Calculated properties

formula & symmetry & case & method & remark & result \\
\hline
Ge1 Ni1 Ru1 Si1 & Pm & - & LDA & doubtful: it includes the strain energy of another functional's geometry & formation energy -0.5 eV/atom \\
Co2PtCu & P2/m & - & EAM (force field) & - & elastic Debye temperature 296.8 K \\
Cd2MgZnTe4 & I-4 & 1 + 1 superlattice & PET-OMat-S (machine-learned potential) & - & volume 34 Å³/atom \\
CuNiInSb & Pm & 1 + 1 superlattice & PBE & - & density of states within about 0.4 eV of the Fermi level 0.445 states/eV per atom \\